ligand dissociation on Al/Rh-terminated RhAl(110) (*Rh(cyclo[CCHCHCHCH])(CO)2 → *Rh(CO)2 + *cyclo[CCHCHCHCH]) by harmonic transition-state theory on optB88-vdW//rev-vdW-DF2 (remark: the same calculation in rev-vdW-DF2 missed its lab check on barriers; an adsorbate's ring lies on the surface, and has nearly left its metal; the barrier may be too low, as DFT didn't follow the whole path) -> log10 of the forward rate constant in s⁻¹ (200 °C) 2.3, log10 of the forward rate constant in s⁻¹ (300 °C) 4.4, log10 of the forward rate constant in s⁻¹ (400 °C) 5.8
reaction Ir(cod)(Cp)* + O* → Ir(cyclo[CCH2CH2CHCHCH2CH2CH])(Cp)* + OH* on Ir(211) precovered with 7.7 O per nm², 1.82 nm² cell, cod: 1,5-cyclooctadiene by harmonic transition-state theory on RPBE//rev-vdW-DF2 (remark: may be too fast, as any rise to the separated fragments isn't counted) -> log10 of the forward rate constant in s⁻¹ (200 °C, per site at unit coverages) 8.5, log10 of the forward rate constant in s⁻¹ (300 °C, per site at unit coverages) 9.4, log10 of the forward rate constant in s⁻¹ (400 °C, per site at unit coverages) 10.0
the reaction SiH2I2* → SiHI2* + H* on Si-terminated PtSi(011) (axes b < a < c) precovered with 10.1 F per nm², 1.58 nm² cell by harmonic transition-state theory on optB88-vdW//rev-vdW-DF2 (remark: the same calculation in rev-vdW-DF2 missed its lab check on clean surfaces' barriers; the surface itself rearranges; the layer rearranges into a lower form than its reference; an adsorbed state may be short-lived; it may split as it lands; the layer has a lower arrangement that the search missed; counts from the reactant's rearranged layer; the top may be too high, as its layer is in a higher form than the reactant's; may include a further rebuilding of the surface) -> log10 of the forward rate constant in s⁻¹ (200 °C) 8.5, log10 of the forward rate constant in s⁻¹ (300 °C) 9.0, log10 of the forward rate constant in s⁻¹ (400 °C) 9.4
Al(CH3)2Cl* → Al(CH3)2* + Cl* on F-precovered, Al-terminated RuAl(100) (13.0 F/nm²), periodic surface cell of 1.07 square nanometres by harmonic transition-state theory on rev-vdW-DF2 (remark: this method missed its lab check on clean surfaces' barriers; the surface itself rearranges; the layer rearranges into a higher form than its reference, and a lower one may exist; an adsorbed state may be short-lived; may be too fast, as any rise to the separated fragments isn't counted) -> log10 of the forward rate constant in s⁻¹ (200 °C) 7.8, log10 of the forward rate constant in s⁻¹ (300 °C) 8.6, log10 of the forward rate constant in s⁻¹ (400 °C) 9.1
Rh(acac)2 + O → Rh(acac) + CH3C(O)2CHC(CH3)O, all adsorbed on Rh(100), acac: acetylacetonate by harmonic transition-state theory on RPBE//rev-vdW-DF2 (remark: the barrier may be too low, as DFT didn't follow the whole path; DFT didn't follow the whole path) -> log10 of the forward rate constant in s⁻¹ (200 °C, per site at unit coverages) 2.1, log10 of the forward rate constant in s⁻¹ (300 °C, per site at unit coverages) 4.2, log10 of the forward rate constant in s⁻¹ (400 °C, per site at unit coverages) 5.8, log10 of the backward rate constant in s⁻¹ (300 °C, per site at unit coverages) 6.4
elementary step H2O* ⟶ OH* + H* on a Ru(0001) surface precovered with 1,5-cyclooctadiene at 1.3 nm⁻², 1.59 nm² cell, cod: 1,5-cyclooctadiene by harmonic transition-state theory on RPBE//rev-vdW-DF2 -> log10 of the forward rate constant in s⁻¹ (200 °C) 6.7, log10 of the forward rate constant in s⁻¹ (300 °C) 7.7, log10 of the forward rate constant in s⁻¹ (400 °C) 8.4, log10 of the backward rate constant in s⁻¹ (300 °C, per site at unit coverages) 5.2
reaction MoH2Cp2* + O* → MoH2(Cp)* + cyclo[CH(O)CHCHCHCH]* on Mo(110) precovered with 6.8 O per nm², periodic surface cell of 1.75 square nanometres by harmonic transition-state theory on optB88-vdW//rev-vdW-DF2 (remark: the same calculation in rev-vdW-DF2 missed its lab check on clean surfaces' barriers; an adsorbate's ring lies on the surface, and has nearly left its metal; the barrier may be far too high, as the path may not begin at the reactant's lowest pose; the barrier may be too low, as DFT didn't follow the whole path; DFT didn't follow the whole path; may be too fast, as any rise to the separated fragments isn't counted) -> log10 of the forward rate constant in s⁻¹ (200 °C, per site at unit coverages) -5.6, log10 of the forward rate constant in s⁻¹ (300 °C, per site at unit coverages) -2.4, log10 of the forward rate constant in s⁻¹ (400 °C, per site at unit coverages) -0.1
reaction Al(iPr-amd)Cl* → AlCl* + iPr-amd* on Al/Cu-terminated θ-CuAl2(101), iPr-amd: N,N'-diisopropylacetamidinate by harmonic transition-state theory on RPBE//rev-vdW-DF2 -> log10 of the forward rate constant in s⁻¹ (200 °C) -2.0, log10 of the forward rate constant in s⁻¹ (300 °C) 0.6, log10 of the forward rate constant in s⁻¹ (400 °C) 2.4, log10 of the backward rate constant in s⁻¹ (300 °C, per site at unit coverages) 2.4
reaction Ni(CH3C(O)CHC(CH2)O)(acac)* → Ni(acac)* + CH3C(O)CHC(CH2)O* on Si-terminated NiSi2(111), acac: acetylacetonate by harmonic transition-state theory on r²SCAN+rVV10//rev-vdW-DF2 (remark: the same calculation in rev-vdW-DF2 missed its lab check on barriers; the barrier may be far too high, as the path may not begin at the reactant's lowest pose) -> log10 of the forward rate constant in s⁻¹ (200 °C) 7.9, log10 of the forward rate constant in s⁻¹ (300 °C) 9.0, log10 of the forward rate constant in s⁻¹ (400 °C) 9.8, log10 of the backward rate constant in s⁻¹ (300 °C, per site at unit coverages) 3.8
reaction Si3H8* → SiH3SiH2SiH2* + H* on Si-terminated MnP-type RhSi(011) (axes b < a < c) precovered with 4.4 PF3 per nm², periodic surface cell of 1.58 square nanometres by harmonic transition-state theory on rev-vdW-DF2 (remark: this method missed its lab check on clean surfaces' barriers; it may split as it lands; the saddle has no imaginary mode on a rigid slab) -> log10 of the forward rate constant in s⁻¹ (200 °C) 10.6, log10 of the forward rate constant in s⁻¹ (300 °C) 10.6, log10 of the forward rate constant in s⁻¹ (400 °C) 10.6
bimolecular surface reaction of WF6 and AlH3 adsorbates to WF5 and AlH3F adsorbates on the (110) face of tungsten by harmonic transition-state theory on r²SCAN+rVV10//rev-vdW-DF2 (remark: the same calculation in rev-vdW-DF2 missed its lab check on barriers; an adsorbed state has a lower form, perhaps behind a barrier; the path may rise further; only an estimate, as no saddle converged) -> log10 of the forward rate constant in s⁻¹ (200 °C, per site at unit coverages) 9.2, log10 of the forward rate constant in s⁻¹ (300 °C, per site at unit coverages) 9.6, log10 of the forward rate constant in s⁻¹ (400 °C, per site at unit coverages) 10.0
reaction AlH2(dmap)* → AlH2* + dmap* on Al/Cu-terminated η2-CuAl(001) (axes b < c < a), dmap: 1-dimethylamino-2-propoxide by harmonic transition-state theory on r²SCAN+rVV10//rev-vdW-DF2 (remark: the same calculation in rev-vdW-DF2 missed its lab check on barriers) -> log10 of the forward rate constant in s⁻¹ (200 °C) -7.8, log10 of the forward rate constant in s⁻¹ (300 °C) -4.0, log10 of the forward rate constant in s⁻¹ (400 °C) -1.3, log10 of the backward rate constant in s⁻¹ (300 °C, per site at unit coverages) 2.7, log10 of the reaction probability per collision from the gas (300 °C) 0.0
the reaction Ni(EtCp)2* → Ni(cyclo[C(CHCH3)CHCHCHCH])(EtCp)* + H* on Al/Ni-terminated NiAl(110) precovered with 11.0 H per nm², 1.64 nm² cell by harmonic transition-state theory on optB88-vdW//rev-vdW-DF2 (remark: the same calculation in rev-vdW-DF2 missed its lab check on clean surfaces' barriers; may be too fast, as any rise to the separated fragments isn't counted) -> log10 of the forward rate constant in s⁻¹ (200 °C) 2.0, log10 of the forward rate constant in s⁻¹ (300 °C) 3.8, log10 of the forward rate constant in s⁻¹ (400 °C) 5.1, log10 of the reaction probability per collision from the gas (300 °C, if the layer doesn't block it) -6.1
Al(CH3CH(CH2)CH3)2Cl* ⟶ Al(CH3CH(CH2)CH3)2* + Cl* over Al-terminated D023-ZrAl3(110) by harmonic transition-state theory on RPBE//rev-vdW-DF2 -> log10 of the forward rate constant in s⁻¹ (200 °C) 12.2, log10 of the forward rate constant in s⁻¹ (300 °C) 12.3, log10 of the forward rate constant in s⁻¹ (400 °C) 12.4, log10 of the backward rate constant in s⁻¹ (300 °C, per site at unit coverages) 9.6, log10 of the reaction probability per collision from the gas (300 °C) -5.7
the reaction SiH3Cl* → SiH3* + Cl* on Si-terminated CoSi2(111) precovered with 3.4 (EtCp) per nm², 1.49 nm² cell by harmonic transition-state theory on rev-vdW-DF2 (remark: this method missed its lab check on clean surfaces' barriers; the layer has a lower arrangement that the search missed; no saddle, and the path may rise further) -> log10 of the forward rate constant in s⁻¹ (200 °C) -9.8, log10 of the forward rate constant in s⁻¹ (300 °C) -5.8, log10 of the forward rate constant in s⁻¹ (400 °C) -3.0, log10 of the reaction probability per collision from the gas (300 °C, if the layer doesn't block it) -18.7
elementary step Mo(NH2)Br3* + H* → Mo(NH2)Br2* + HBr* on β-Mo2N(001) with mixed Mo/N termination by harmonic transition-state theory on r²SCAN+rVV10//rev-vdW-DF2 (remark: the same calculation in rev-vdW-DF2 missed its lab check on barriers; may include the slab's own magnetism; the path's real top is probably higher; only an estimate, as no saddle converged) -> log10 of the forward rate constant in s⁻¹ (200 °C, per site at unit coverages) -18.8, log10 of the forward rate constant in s⁻¹ (300 °C, per site at unit coverages) -13.4, log10 of the forward rate constant in s⁻¹ (400 °C, per site at unit coverages) -9.6